According to BEEF-vdW, Cu₈In₃Sn in Cm has a N(E) within ~0.4 eV of EF of 0.230 states/eV per atom.
According to HSE12, Hf substituting for Zr in ScZr₂Al in P4/mmm (25% Hf) has a N(E) within ~0.4 eV of EF of 0.801 states/eV per atom.
At the r²SCAN+SOC level, MgHf₂Pd₉ in P4/mmm shows a N(E) within ~0.4 eV of EF of 0.488 states/eV per atom.
According to DFT (LDA), a neutral Ti vacancy in Zr₃Ti₃Ge₂Si in P31m (27-atom cell) has a N(E) within ~0.4 eV of EF of 0.884 states/eV per atom.
At the DFT-r2SCAN level, a neutral Pd vacancy in RhPdCuIn in F4̄3m (32-atom cell) shows a N(E) within ~0.4 eV of EF of 0.347 states/eV per atom.
According to DFT-HSE06, ZrCoGe in Cmc2₁ (remark: doubtful: the cell isn't fully relaxed) has a N(E) within ~0.4 eV of EF of 0.633 states/eV per atom.
At the GAM level, Sb substituting for Se (site 1 of 7) in TaMo₃Se₇Te in P1 (1 in 14) shows a N(E) within ~0.4 eV of EF of 0.506 states/eV per atom.
At the AM05 level, Nb₄Cu₃ in Cmmm shows a N(E) within ~0.4 eV of EF of 0.905 states/eV per atom.
At the DFT-PBEsol level, vanadium substituting for Mo (4-fold site) in MoRuCoSi₃ in R3m (1 in 6) shows a N(E) within ~0.4 eV of EF of 0.387 states/eV per atom.
At the DFT-PBEsol level, Pd substituting for Ir (11-fold site) in Sc₂Hf₂Ir₃ in R3̄m (1 in 21) shows a N(E) within ~0.4 eV of EF of 0.416 states/eV per atom.
At the DFT-HSE06 level, Bi substituting for Ge (4-fold site) in Sr₂MgRh₄Ge₃ in C222 (1 in 9) shows a N(E) within ~0.4 eV of EF of 0.329 states/eV per atom.
At the DFT-PBEsol level, W substituting for Ta (site 1 of 4) in Ta₅Mo₃ in I4mm (1 in 20) shows a N(E) within ~0.4 eV of EF of 0.819 states/eV per atom.
According to DFT-r2SCAN, Hf substituting for Zr in Zr2AuGe2 in P4/mbm (1 in 12) has a N(E) within ~0.4 eV of EF of 0.389 states/eV per atom.
According to DFT-HSE06, a neutral Si-on-Cu antisite defect (site 4 of 4) in Cu₆InSi in Pmm2 (32-atom cell) has a N(E) within ~0.4 eV of EF of 0.207 states/eV per atom.
According to DFT-r2SCAN, Co₆Pd₂Ni in C2/m has a N(E) within ~0.4 eV of EF of 0.839 states/eV per atom, a degree of spin polarisation around EF of -71.65 % and a largest on-site spin moment of 1.959 Bohr magnetons.
According to mBEEF, a neutral In-on-Au antisite defect in ScAuIn₅ in P4/mmm (28-atom cell) has a N(E) within ~0.4 eV of EF of 0.412 states/eV per atom.
According to LAK, a neutral As-on-Bi antisite defect in Bi₂AsSe in R3̄m (28-atom cell) has a N(E) within ~0.4 eV of EF of 0.460 states/eV per atom.
At the r²SCAN+rVV10 level, a neutral Sn-on-Ge antisite defect (site 5 of 7) in SnGe₁₁ in Pmm2 (24-atom cell) shows a N(E) within ~0.4 eV of EF of 0.030 states/eV per atom.
At the BEEF-vdW level, Zn substituting for Cu in Pt₃CuAl₂ in P4/mmm (1 in 4) shows a N(E) within ~0.4 eV of EF of 0.313 states/eV per atom.
According to DFT-HSE06, Pb substituting for Pt in Pt₂Si (diplatinum silicide) in I4/mmm (1 in 16) has a N(E) within ~0.4 eV of EF of 0.251 states/eV per atom.
According to optB88-vdW, a neutral Si vacancy (site 2 of 9) in WCo₄NiSi₉ in R3m (45-atom cell) has a N(E) within ~0.4 eV of EF of 0.354 states/eV per atom.
According to r²SCAN+SOC, HfAlC2 in P4/mmm has a N(E) within ~0.4 eV of EF of 0.509 states/eV per atom.
At the optB88-vdW level, ScZr₃Ru₄ in R3̄m shows a N(E) within ~0.4 eV of EF of 0.327 states/eV per atom.
According to DFT (LDA), a neutral B interstitial defect in TaWRu₆ in P4/mmm (32-atom cell) has a N(E) within ~0.4 eV of EF of 0.907 states/eV per atom.